Simulation summary

According to DFT (PBE), Cd$_{3}$ZnS$_{2}$Se$_{2}$ (Pm, no. 6) (-1.5% [010] uniaxial strain) has a lattice parameter along the a axis of 6.927 Å, a lattice parameter b of 4.121 Å, a lattice constant c of 7.328 Å, a calculated density of 4.960 g/cm3, an average distance from each atom to its closest neighbor of 2.511 Å and a minimum first-shell coordination distance d$_{min}$ of Se of 2.497 Å.
At the DFT (PBE) level, Co$_{3}$Cd$_{2}$C (P4$_{3}$32, no. 212) shows a net magnetic moment μ of 0.35 μB per atom.